A (100) film of YMnSiN (about 7 Å thick (on the ordered crystal's own axes), with Ni for the outermost Mn) was studied in LDA, where its calculated bandgap equals 0.00 eV. Within HSE12, GaAlSr6O2 (space group Fm-3m) is found to have a calculated bandgap of 0.00 eV. A (10-10) film of Pt2Ir (approximately 12 Å thick, {211} in cubic notation) was studied in HSE06, where its calculated bandgap equals 0.00 eV. Within sX-LDA, CsInBr2 (space group C2/c) is found to have a calculated bandgap of 2.52 eV. Within HISS+SOC, the CuPd2Zr(100) surface (space group Pmmn) (film 9.1 angstroms in thickness) is found to have a calculated bandgap of 0.00 eV. Within HSEsol, a (110) film of CuAl5 (about 9 Å thick ({111} on the underlying cubic axes)) is found to have a calculated bandgap of 0.00 eV. Within PBEsol, the ordered GeS0.5Te0.5(110) surface (space group P21/m) (film 9.9 angstroms in thickness) is found to have a calculated bandgap of 0.53 eV. Within HSE06, Al2PdCaSi (space group Fmm2) is found to have a calculated bandgap of 0.00 eV. The (10-10) surface of Sc3Rh4Zn (space group R-3m) (6.4 Å film) was studied in HISS, where its calculated bandgap equals 0.00 eV. the Al5Ni2Ta(100) surface (space group I4/mmm) (film 3.9 angstroms in thickness) was studied in r2SCAN, where its calculated bandgap equals 0.00 eV. Within HSE06, the Pb3Se2Te(11-20) surface (space group P-3m1) (film 8.8 angstroms in thickness) is found to have a calculated bandgap of 1.64 eV. Within TPSSh, ZrHfN2O (space group I4mm) is found to have a calculated bandgap of 2.53 eV.